reaction Co(CO)$_4$(g) + e⁻ → Co(CO)$_3$⁻(g) + CO(g) by B2GP-PLYP-D3(BJ)//ωB97X-D3(BJ) (remark: not checked against measurements; the double hybrid and the other functionals disagree; spin-contaminated) → minimum energy thermochemically required for the reaction at 0 K -3.23 eV
the gas-phase ion-pair formation e⁻ + ZrCl2I → ZrCl2⁺ + I⁻ + e⁻ by B2GP-PLYP-D3(BJ)//ωB97X-D3(BJ) (remark: not checked against measurements) → minimum energy thermochemically required for the reaction at 0 K 8.22 eV
electron-induced cleavage of a free La(NH$_2$)$_3$ molecule into neutral La(NH$_2$)$_2$, the NH$_2$⁺ fragment ion and 2 outgoing electrons by r2SCAN-D4//ωB97X-D3(BJ) (remark: not checked against measurements) → minimum energy thermochemically required for the reaction at 0 K 14.92 eV
gas-phase electron-impact dissociative ionization ZrF$_2$Cl + e⁻ → F⁺ + ZrFCl + 2e⁻ by r2SCAN-D4//ωB97X-D3(BJ) (remark: not checked against measurements) → minimum energy thermochemically required for the reaction at 0 K 24.41 eV